Calculated properties

The reaction O-H* + TaCl5 → O-TaCl4* + HCl (first ligand exchange) on α-cristobalite SiO2(101) with 4.9 single silanols per nm² (1.63 nm² cell) was studied in RPBE//r²SCAN+rVV10 (remark: r2SCAN+rVV10 missed its lab check on barriers), where its barrier height referenced to the adsorbed state equals 0.58 eV, its apparent activation energy (TS relative to the separated reactants) equals 0.77 eV, its backward barrier from an intermediate equals 0.56 eV and its overall reaction barrier, maximum energy rise from any state to a subsequent state, including product desorption equals 0.77 eV. The etch step (*Si)(*SiH)2SiH + CF2(g) → (*SiH)2SiH-CF2-*Si (CF2 inserting into the Si-Si back bond) on H-covered Si(110) with one adatom bound to each topmost Si (1.25 nm² cell) was studied in HSE06-D3(BJ)//r²SCAN+rVV10 with a CCSD(T) cluster correction (remark: r2SCAN+rVV10 missed its lab check on barriers), where its E_act (adsorbed reactants → TS) equals 1.80 eV, its E(TS) − E(separated reactants) equals 1.67 eV, its reverse activation energy equals 2.71 eV and its E_a,overall (largest value of later-state energy minus earlier-state energy) equals 1.80 eV.